First-principles data

Task: estimate the DFT-r2SCAN result for W at the coincidence interface of Ru(0001) with O-terminated α-quartz SiO2(0001) (most stable site, one solute atom per 0.82 nm², matched at 13:4 surface cells, rotated by 13.9°, SiO2 strained by -0.9% and -0.9%) (remark: an idealized interface, with no sites tried inside the SiO2).
Answer: smallest W-O spacing around the W solute 1.99 angstrom, smallest W-Ru spacing around the W solute 2.66 angstrom, net atomic charge of the W solute (Bader) 1.42 e and V_Voronoi of the W solute 12.9 Å³